Computed values

Within r²SCAN+rVV10, the GaN(0001) surface precovered with 3/4 ML OH and 1/4 ML H2O atop Ga, with 3.8 HCl per nm² then adsorbed (1.05 nm² supercell) (remark: a rebuilt layer, which a real surface needn't reach; from a provisional projection; the polar slab has an unscreened field; the starting surface has a lower form) is found to have a pre-modification ⟨ICOHP(N–Ga)⟩ over unbroken backbonds of outward-displaced surface N coordinated by 2 added H of -5.64 eV and a post-modification average ICOHP of the intact back-bonds to Ga from a raised surface N coordinated to 2 added H of -4.37 eV.